Calculated properties

B2GP-PLYP-D3(BJ)//ωB97X-D3(BJ) run on the gas-phase dissociative electron attachment e⁻ + MnEt(CO)5 → MnEt(CO)4⁻ (rearranged) + CO (remark: not checked against measurements) finished: thermodynamic threshold (T = 0 K) = -0.90 eV